Computed values

1. Rh2P(100) [Fm-3m] on top of Ba3Nb2O8(01-12) [R-3m], lattice match 2: r²SCAN+rVV10 (remark: this method failed a lab check: work of separation) work of separation 1.07 J/m²
2. Ru(0001) [P6_3/mmc] contact to BaS(100) [Fm-3m]: r²SCAN+rVV10 with HSE06 band edges (remark: this method failed a lab check: a barrier's change between two metals on one substrate) electron barrier 0.279 eV, hole barrier 2.79 eV